Simulation summary

MgVO3 [No. 63] / DFT-HSE06 / phonon MFP at 50% of cumulative κ_L at 600 K from the HSE06 Boltzmann transport equation: 27.6 nm / fraction of the scattering of heat-carrying phonons arising from four-phonon (4ph) processes in an HSE06 Boltzmann transport calculation at 600 K: 30.2 %